compound	system	method	result
one H$_{2}$O molecule on free-standing nanoporous graphene (one C6 ring removed, 6 edge atoms each passivated by one H)	at the penetration transition state	r2SCAN+rVV10	highest harmonic wavenumber of the guest with the sheet frozen 3848 1/cm; ω$_{harm}$ of the guest (2nd highest mode, fixed sheet) 3736 1/cm; 3rd highest harmonic vibrational frequency of the guest (sheet fixed) 1583 1/cm; ν$_{harm}$ of the permeant's 4th highest vibration with the membrane immobilised 530 1/cm; ν$_{harm}$ of the permeant's 5th highest vibration with the membrane immobilised 453 1/cm; ν$_{harm}$ of the permeant's 6th highest vibration with the membrane immobilised 341 1/cm
one molecule of H$_{2}$S on a suspended monolayer h-BN membrane lacking one nitrogen atom and the three atoms bonded to it (all 6 pore-rim atoms replaced by oxygen)	at the penetration transition state	r2SCAN+rVV10	ν$_{harm}$ of the permeant's 7th highest vibration with the membrane immobilised 206 1/cm; ν$_{harm}$ of the permeant's 8th highest vibration with the membrane immobilised 173 1/cm; imaginary frequency along the reaction coordinate with the sheet fixed 115 1/cm